First-principles data

Within r2SCAN molecular dynamics, the recoil ejection of MgF3 from the surface of fluorinated MgO(111), with 13.1 bridging F per nm² (kick along the outward normal to the group MgF3 as a whole with ligands that it shared with its neighbours, which has 3 Mg-O and 6 F-Mg bonds to the surface and whose Mg lies 0.96 Å below the highest atom, 0.91 nm² cell at 0 K, one trajectory after a recoil of 19.11 eV) is found to have a z(74.6 fs) − z(0) for MgF3 of 3.53 angstrom.